## CuNiIrS4 [Imma], niobium-for-iridium substitution, 1/4 substitution
DFT (PBEsol) results
DOS within ~0.4 eV of EF: 0.421 states/eV per atom

## SrNbIr [P4/nmm], tungsten-for-niobium substitution, 1/8 substitution
rev-vdW-DF2 results
remark: doubtful: it includes the strain energy of another functional's geometry
substitution energy E_sub: 0.83 eV

## TiTaW4 [Cmmm]
EAM (force field) results
remark: without LO-TO splitting
highest Γ-point phonon frequency: 273 cm⁻¹

## V3WIr4 [Imm2]
hybrid DFT (HSE06) results
E_form: -0.58 eV/atom